compound, symmetry, system, theory, remark, result
magnesium carbonate (MgCO3), P321, "neutral magnesium vacancy (V_Mg) (site 1 of 2), 45-atom cell, from the pure elements", optB88-vdW, doubtful: it includes the strain energy of another functional's geometry, formation energy E_f 9.47 eV
Mg14ZrAl, Amm2, "silver substituting for magnesium (Ag_Mg) (site 5 of 7), 1 in 28", DFT-HSE06, -, DOS within ~0.4 eV of EF 0.377 states/eV per atom
Sc3ZnN, Cmcm, -, DFT-PBEsol, without LO-TO splitting, maximum zone-center phonon frequency (no LO-TO splitting) 450 cm-1
FePt6Cu, P4/mmm, "Zn substituting for Fe, 1 in 4", r²SCAN+rVV10, -, substitutional energy -0.22 eV